Computed values

aluminum antimonate [P21212] | r2SCAN+rVV10 | bulk modulus: 227 GPa
SrRuS2 [R-3m] | r2SCAN | bulk modulus: 103 GPa
beryllium aluminum oxide [Fd-3m] | r2SCAN | bulk modulus: 226 GPa [expt.: BeAl2O4 (chrysoberyl, Pnma): bulk modulus 242 GPa (single crystal, isothermal, pressure derivative assumed 4, static compression)]
wolframite-type GaTaO4 [P2/c] | r2SCAN | bulk modulus: 224 GPa
aluminium tantalate [Cmmm] | r2SCAN+rVV10 | bulk modulus: 244 GPa
β-manganese dioxide | r2SCAN+U | bulk modulus: 250 GPa [expt.: bulk modulus 260 GPa (pyrolusite, isothermal)]
TiFeOsSi [F-43m] | r2SCAN | bulk modulus: 268 GPa